{"formula": "AlN", "case": "V_Al-S_N, charge -1, spin 1/2, about C1 symmetry, nucleus: Al with 4 N at 1.87 to 1.89 Å, 1.87 Å from the atom with the most spin", "xc": "HSE", "remark": "the isotropic part lacks core polarization", "a_iso(²⁷Al) [MHz]": -29.9, "axial part b of the aluminum-27 hyperfine interaction (A∥ = A_iso + 2b) [MHz]": 1.06}